{"formula": "monoclinic HfO2", "sg": "No. 14", "case": "(100) biaxial strain, ε∥ = -1.5%, ε⊥ = 0", "xc": "DFT-PBE", "calculated band gap [eV]": 4.0, "expt.": "unstrained HfO2 (monoclinic, P21/c): band gap 5.8 eV"}
{"formula": "NaRb5Se3", "sg": "No. 189", "xc": "HSE06@PBE", "calculated band gap [eV]": 1.9}
{"formula": "GeSiO4", "sg": "No. 65", "case": "+3% biaxial strain parallel to (001)", "xc": "PBE0@PBE", "calculated band gap [eV]": 5.4}
{"formula": "high-temperature clinoenstatite (MgSiO3)", "sg": "C2/c", "case": "+2% uniaxial strain along [010]", "xc": "DFT (LDA)", "calculated band gap [eV]": 4.5, "expt.": "unstrained MgSiO3 (enstatite, Pbca): band gap 8.8 eV (300 K, normal-incidence specular reflectance)"}